First-principles data

Formula	Space group	Case	Theory	Mean of the two principal surface stresses (tension positive) [N/m]
Pb₃Bi₂S₆ (lead bismuth sulfide)	C2/m, no. 12	(010) slab, Pb₃Bi₂S₆-terminated, with Pb₃Bi₂S₆ beneath	r2SCAN+rVV10	0.2
Sr2Sb	I4/mmm	(103) surface, ending in half a plane of Sr over Sr and Sb	r2SCAN+rVV10	0.6